transition-state theory on PBEsol run on lone Zr adatom on stepped Pd(111) at the B step (triangular microfacet) (remark: the same calculation in r2SCAN+rVV10 missed its lab check on barriers; the adatom is metastable, as it's lower once it enters or rearranges the surface; the program warned about an electronic state) finished: step-edge diffusion hop rate per path along the lower side of the step at 25 °C = 520000 s⁻¹, step-edge diffusion hop rate per path along the lower side of the step at 100 °C = 1.1e+07 s⁻¹, step-edge diffusion hop rate per path along the lower side of the step at 250 °C = 3.5e+08 s⁻¹, step-edge diffusion hop rate per path along the lower side of the step at 400 °C = 2.4e+09 s⁻¹
transition-state theory on r²SCAN+rVV10 with PBEsol's prefactor run on isolated Ag adatom at the A-type step (square microfacet) of Pt(111) (remark: this method missed its lab check on barriers; the slab's magnetism may be an artefact) finished: step-edge diffusion hop rate per path along the lower side of the step at 25 °C = 2.5e+06 s⁻¹, step-edge diffusion hop rate per path along the lower side of the step at 100 °C = 4.3e+07 s⁻¹, step-edge diffusion hop rate per path along the lower side of the step at 250 °C = 1.1e+09 s⁻¹, step-edge diffusion hop rate per path along the lower side of the step at 400 °C = 6.5e+09 s⁻¹